Computed values

formula & space group & system & method & remark & result \\
\hline
the third transition state in the aqueous cleavage of the Si-Si bond of SiF3-SiH3 (a cluster model of silicon) by NH2O⁻ & - & 3 further explicit waters, etchant at 1 mol/L, associative path; at this point: Si-N breaks & ωB97M-V/SMD//B3LYP-D4 & - & Wiberg bond index of the Si–Si bond to the leaving group 0.87; IAO net charge q(Si) of the central atom 1.64 e; IAO charge on the leaving Si 0.26 e \\
oxygen vacancy in amorphous In–Ga–Zn–O (In:Ga:Zn = 5:1:3) & - & sample #2, 168 atoms & HSE06 + transition-state theory with r2SCAN prefactors & a learned potential made the glass; not checked against measurements; corrected for the glass's own relaxation & log10 diffusion coefficient (cm²/s) of the defect with charge +2 at T = 100 °C -19.0 \\
WSi$_{2}$ & I4/mmm, no. 139 & Pd solute, element-rich limits at μ$_{i}$ = μ$_{i}$(pure element) or where a vacancy formation energy reaches zero, other compounds neglected & PBEsol on r2SCAN geometries & the same calculation in r2SCAN missed its lab check; may not be converged with the cell's size; this route is in doubt & Q (V_W mechanism, equilibrium, W-rich, from the most stable site) 10.17 eV; activation energy for Si-vacancy-mediated diffusion at equilibrium under W-rich conditions, referenced to the most stable site 2.42 eV; activation energy for W-vacancy-mediated diffusion at equilibrium under Si-rich conditions, referenced to the most stable site 8.21 eV; Q (V_Si mechanism, equilibrium, Si-rich, from the most stable site) 4.48 eV \\
clean (10-10)-oriented GaN surface & - & C atom (bonded to 2 O, and to N of the surface) of intact adsorbed CO2, 1.01 nm⁻² coverage & PBEsol ΔSCF on r2SCAN+rVV10 geometries & its lab check passed, but had no case like this; less sure, as electrons probably drifted into a level that the hole pulls down & C 1s core ionization energy (relative to the vacuum level of the surface with no adsorbate, calibrated using one experimental peak) 293.58 eV \\